α-cristobalite SiO2(101) surface with 4.9 single silanol groups/nm², reaction O-H* + Pd(acac)2 → O-Pd(acac)* + Hacac (first ligand exchange), simulation cell of area 1.63 nm²
functional: r2SCAN+rVV10
d(Pd–O) of the new bond in the product: 1.96 angstrom